Within DFT-PBEsol, MoWO6 (P4mm) (+2.4% biaxial strain in the (110) plane, other dimensions held) is found to have a mean in-plane stress, positive in tension of 8.045 GPa.
Within DFT (LDA), β-GaN (+1.6% biaxial strain parallel to (001)) is found to have a mean electronic relative permittivity of 5.994. Experiment gives unstrained GaN (zinc blende, F-43m) an electronic permittivity of 5.35 (single crystal, 300 K).